crystal	symmetry	theory	remark	formation energy [eV per atom]
tetragonal Ca2 P3 Pd2 Pt2	I-4m2	optB88-vdW	doubtful: it includes the strain energy of another functional's geometry	-1.0
tetragonal Cu1 V1	P4/mmm	RPA@r²SCAN	-	0.2
tetragonal Ba2 O6 Sn1 Zr1	P4/mmm	SevenNet-l3i5 (machine-learned potential)	-	-2.7
monoclinic S1 Se3 Sn1 W1	Pm	rVV10	-	-0.3
Cu3Ag	Pmmn	BEEF-vdW	-	0.1
rhombohedral Br2 Sr2 Te1	R-3m	SCAN+rVV10	-	-2.3
Cu2STe	I-42d	HSE06	-	-0.1
cubic Ba1 Co1 H6 Li1	F-43m	PBEsol	-	-0.4
tetragonal As4 Ca1 Ir4 La1	P4/mmm	PBEsol	-	-0.6
tetragonal C1 Hf4 Mo1 N4	I4mm	MACE-MPA-0 (machine-learned potential)	-	-1.4
rhombohedral Ag4 La1 Li3	R-3m	PBEsol	-	-0.2
monoclinic S4 Sn3 Te4 Ti1	C2	SCAN	doubtful: it includes the strain energy of another functional's geometry	-0.4
monoclinic tetrafluorogermane	C2/c	rev-vdW-DF2	-	-2.3
monoclinic C6H4BCl3N2Te	C2/m	PBEsol+D3(BJ)	doubtful: it includes the strain energy of another functional's geometry	-0.2
monoclinic Al1 As1 B3 P3	Cm	LDA	doubtful: it includes the strain energy of another functional's geometry	-0.1
LuPt2Al	Fm-3m	PET-OMAD-S (machine-learned potential)	-	-1.0
tetragonal Co1 Pd1 Ti6	I4/mmm	PBEsol	-	-0.2
tetragonal Ag2 Mg1 Pd4 Zn1	P4/mmm	HSE06	-	-0.5
cubic Br6 Ca1 Pb1 Rb2	Fm-3m	HSE06	-	-1.8
tetragonal Au4 W1	I4/m	HSE06	doubtful: it includes the strain energy of another functional's geometry	0.5
trigonal S2 Se4 Sn3	P3m1	r²SCAN+D3(BJ)	-	-0.5
tetragonal Cd1 La5 S8	I-4	BLYP	doubtful: it includes the strain energy of another functional's geometry	-2.0
tetragonal Co3 Ti2 Y1	P4/mmm	MS2	doubtful: it includes the strain energy of another functional's geometry	-0.3
Cd2SnS3	P-3m1	r2SCAN	-	-0.6
tetragonal As1 S1 U1	I4/mmm	MACE-MPA-0 (machine-learned potential)	-	-1.1
CsRbLi2SSe	Amm2	HSE06	-	-1.1
tetragonal Si1 Ti1 V1	P4/nmm	LDA	doubtful: it includes the strain energy of another functional's geometry	-0.7
hexagonal Ag5 Mg1	P-62m	HSE06	doubtful: it includes the strain energy of another functional's geometry	-0.1
orthorhombic Ge4 Si4 Ta2 Ti1 Zr1	Pmm2	SOGGA	doubtful: it includes the strain energy of another functional's geometry	-0.5
CdSiN2	R-3m	LDA	doubtful: it includes the strain energy of another functional's geometry	0.3
CrSn2	P6222	PET-OMat-S (machine-learned potential)	-	0.4
YSi2	Fm-3m	r²SCAN+SOC	-	0.2